Computed values

According to r2SCAN-D4//rev-vdW-DF2, solid Hf(C6H6NO)2(NMe2)2 (C6H6NO has SMILES Cc1cccc([O-])n1) (molecular solid, P$\bar{1}$, 2 f.u. per primitive cell, assumed isostructural with the titanium analogue) (remark: the same calculation in rev-vdW-DF2 missed its lab check on differences between like compounds) has a static energy of sublimation ΔE$_{sub}$, phonons and molecular vibrations excluded of 121.8 kJ mol⁻¹, an estimated sublimation enthalpy ΔH$_{sub}$ at 298 K (static ΔE$_{sub}$ − 2RT) of 116.9 kJ mol⁻¹ and a D4 London dispersion contribution to the sublimation energy (no vibrations) of 78.7 kJ mol⁻¹.
According to PBEsol on rescaled r2SCAN geometries, a free-standing 3 nm thick (010) film of NiSi in Pnma (18 atomic layers, 300 K, current along [100]) (remark: not checked against measurements) has a G$_{ball}$/W (ΔE$_{F}$ = -0.2 eV) of 21.0 G₀/nm, a G$_{ball}$/W (ΔE$_{F}$ = -0.1 eV) of 21.3 G₀/nm, a G$_{ball}$/W (ΔE$_{F}$ = +0.1 eV) of 24.0 G₀/nm and a G$_{ball}$/W (ΔE$_{F}$ = +0.2 eV) of 25.0 G₀/nm.
According to PBEsol, a vacancy in bcc niobium (remark: this method missed its lab check) has a relaxation volume of -7.9 Å^3.
According to ωB97M-V//ωB97X-D3(BJ), the gas-phase dissociative ionization e⁻ + Y(MeCp)2 → Y(MeCp)⁺ + MeCp + 2 e⁻ (remark: not checked against measurements) has a thermodynamic energy threshold E$_{thr}$ at 0 K of 9.51 eV.
At the PBEsol on r2SCAN geometries level, Si replacing Al at the peak of the γ-surface path for a 1/6[11$\bar{2}$] displacement on (111) in cubic Al (aluminum) in Fm$\bar{3}$m, No. 225 (remark: not checked against measurements) shows a segregation energy at the site closest to the fault plane (negative = bound) of -0.066 eV.
At the LDA on r2SCAN+rVV10 geometries level, a free-standing (001) film of 6 cation layers cut from monoclinic (P21/c) HfO2 (2×1 cell, bare, doped with 2 Gd for Hf and 1 O vacancy per 53 Å² cell, dopants in the middle layers) (remark: not checked against measurements; the doped film is only metastable) shows a ΔE$_{sol}$ (host + bixbyite Gd$_{2}$O$_{3}$ → doped host + monoclinic HfO$_{2}$) of 0.791 eV per Gd and a magnitude of the change in the vacuum-level step ΔE$_{vac}$ due to doping of 0.47 eV.
According to HSE06, Mg on Ga's site next to a vacancy of O in β-Ga2O3 in C2/m (charge 0, spin 1/2, on the O site with 3 Ga at a mean 1.91 Å and the Ga site with 6 O at a mean 2.00 Å, about C1 symmetry, nucleus: Ga with 5 O at 1.91 to 1.98 Å, 3.52 Å from the atom with the most spin) (remark: this charge is never the stable one) has a ⁶⁹Ga quadrupolar coupling constant C$_{Q}$ of 30.7 MHz, an EFG asymmetry parameter η of 0.09, a Voronoi spin population of the atom of 0.068 electrons, a s contribution to the site's PAW-sphere spin magnetisation of 0.004 electrons, a N$_{p}$↑ − N$_{p}$↓ in the atom's PAW sphere of 0.007 electrons and a d-orbital spin population in the atom's PAW sphere of 0.005 electrons.
At the CCSD(T)//ωB97X-D3(BJ) level, F⁻ production by DEA to gas-phase MoO$_{2}$F with MoO$_{2}$ as the neutral fragment (remark: not checked against measurements; some of this molecule's thresholds have a large triples correction) shows a thermodynamic energy threshold E$_{thr}$ at 0 K of 2.57 eV.
According to vdW-DF2, RuO$_{4}$ on Ru(0001) with every fcc hollow filled by H (associative (non-dissociative) adsorption at 0.99 nm⁻²) (remark: not checked against measurements; at best metastable, as a reacted form is lower in r2SCAN+rVV10) has an energy of adsorption, negative when adsorption is favorable of -0.57 eV.
At the HSE06 level, Cl on O's site in amorphous InGaZnO4 of low density (5.24 g/cm³) (at an O site originally bonded to Ga at 1.81 Å, Ga at 1.86 Å, Zn at 2.00 Å, Fermi level at the conduction band minimum, against ½Cl2 and ½O2) (remark: a learned potential made the glass; not checked against measurements; one site in one model) shows a formation energy in charge state +1 of 1.65 eV.
According to a collision-limit estimate on PBE0-D3(BJ), the gas-phase reaction Ta(CF3)F4 → TaF4 + CF3 (remark: not checked against measurements) has a log10 of an upper bound on the high-pressure rate constant in s⁻¹ at 200 °C of -7.4, a log10 of an upper bound on the high-pressure rate constant in s⁻¹ at 300 °C of -2.8 and a log10 of an upper bound on the high-pressure rate constant in s⁻¹ at 400 °C of 0.4.
At the LAK on r2SCAN geometries level, an O atom (bonded to 2 In and 2 Zn; 3.75 Å from the defect) at interstitial H (charge -1; as a hydroxyl; nearest metals Zn at 2.5 Å, In at 2.5 Å, Zn at 2.6 Å, Zn at 2.6 Å and In at 2.7 Å) in amorphous In-Ga-Zn oxide (In:Ga:Zn = 1:1:4) (remark: such values missed their lab check; a learned potential made the glass; it may ionize in a larger cell; metals trap two of the electrons, and in HSE06 such forms are almost never as stable as charge +1; includes a lasting rearrangement of the glass) shows a ¹⁷O quadrupole coupling constant (C_Q) of 2.81 MHz.